First-principles data

Mo1 Se6 Ti2 (C2/m), in the unit cell of MoSn2Se6; HSEsol; calculated VBM–CBM gap: 0.00 eV